DFT results

r2SCAN+rVV10 gives Al₃NiCoIrZr₃ (#189) a density of states within about 0.4 eV of the Fermi level of 0.480 states/eV per atom. MACE-MPA-0 (machine-learned potential) gives La₂NAs (#123) a bulk modulus of 76 GPa. r2SCAN+D3(BJ)-ATM gives rhombohedral TiBaO₃ (#160) a lowest optical phonon at the zone centre (negative if imaginary) of 174.2 cm⁻¹, a mean electronic relative permittivity of 5.331, a long-wavelength refractive index (mean over directions) of 2.309 and a birefringence (extraordinary less ordinary index) of -0.098. In experiments on TiBaO3 (P4mm), the electronic permittivity is 5.76 (approximate, square of visible refractive index 2.4) and the size of the birefringence is 0.056 (single crystal, at 546 nm, 298 K). In experiments on TiBaO3 (phase not stated), the refractive index is 2.4 (single crystal, at 589 nm, described as isotropic). DFT (LDA) predicts that Al₇As₄Sb₃ (#146) (uniaxial strain ε = +0.8% along [0001]) has a mean electron effective mass of 0.35 m_e.